r²SCAN predicts that a W_Ta center (site 2 of 2) in HfZrTa2Se8 (#8) (1 in 4) (remark: doubtful: it includes the strain energy of another functional's geometry) has an energy of substitution of 1.74 eV.

LDA predicts that an Au_Ag center in Ag2HgSnSe2Te2 (#5) (1 in 8) (remark: doubtful: it includes the strain energy of another functional's geometry) has an energy of substitution of 0.49 eV.

PET-OMat-S (machine-learned potential) gives a Se_S center (4-fold site) in Nb6SnS8 (#147) (1 in 24) an energy of substitution of 0.36 eV.

vdW-DF2 predicts that a Fe_Ru center in Ca2RuNiGe2 (#115) (1 in 4) (remark: doubtful: it includes the strain energy of another functional's geometry) has an energy of substitution of 0.38 eV.

r2SCAN+SOC predicts that an Au_Cu center in stannite-type Cu2CdGeTe4 (1 in 8) (remark: doubtful: it includes the strain energy of another functional's geometry) has an energy of substitution of 0.35 eV.

r²SCAN predicts that a Mg_Ti center in ilmenite-type ZnTiO3 (1 in 8) has an energy of substitution of 6.52 eV.

PET-OMat-S (machine-learned potential) gives a Cd_In center in ScInS2 (#166) (1 in 7) (remark: doubtful: the cell's symmetry or starting geometry may have kept it from a lower structure) an energy of substitution of 0.64 eV.

PBEsol gives a Cd_V center in spinel Mg2VO4 (1 in 4) (remark: doubtful) an energy of substitution of 2.98 eV.